| crystal | space group | method | result |
|---|---|---|---|
| Cs2Mo3O(PO4)(P2O7)2 | P21/m | r2SCAN+U | hole mass (along b) 8.1 m_e; hole mass (at 4° from c) 24 m_e |
| VZn | Cmme | r2SCAN | mean Bader basin volume (V) 12.5 Å³; mean Bader basin volume (Zn) 14.4 Å³ |
| triclinic C₁₅H₁₁Cl₂N₃O₂S | No. 2 | r2SCAN+rVV10 | nearest neighbours (C–Cl) 1.73 Å |
| monoclinic C₁₆H₁₆BrNO | No. 4 | r2SCAN+SOC | valence spin splitting 0.00 meV; conduction spin splitting 0.00 meV |
| monoclinic Sr₂Pd₂As | No. 12 | r2SCAN+rVV10 | colour CIELAB (L*) 73; colour CIELAB (a*) -3; colour CIELAB (b*) 1; colour CIELAB (C*) 3 |
| tetragonal NaCdPS₄ | No. 82 | r2SCAN+rVV10 | electron mass (in the ab plane) 0.98 m_e; electron mass (along c) 0.83 m_e |
| tetragonal Hf₁₀VSb₅ | No. 97 | r2SCAN | field gradient Vzz (V) 4.73 ×10²¹ V/m²; field gradient's asymmetry (V) 0.01; quadrupole coupling size (V) 5.94 MHz; highest NQR line (V) 1.27 MHz |
| rhombohedral Fe₃CrSb₂(PO₄)₆ | No. 146 | r2SCAN+U shifted to the HSE06 gap | refractive index at long wavelengths 1.81; electronic permittivity 3.28; refractive index at 589 nm 1.86; birefringence at long wavelengths 0.048; birefringence at 589 nm 0.050; Abbe number 23 |